Calculated properties

DD-RSH-CAM predicts that a W substitutional on Sb in orthorhombic Sb$_2$S$_3$ (at the 4c position, 5 × S at ⟨d⟩ = 2.70 Å) has a distance from the W atom to its nearest neighbour, S (charge 0) of 2.42 Å, a displacement of the W atom from the lattice site (charge 0) of 0.27 Å, a distance from the W atom to its nearest neighbour, S (charge -2) of 2.43 Å and a displacement of the W atom from the lattice site (charge -2) of 0.28 Å.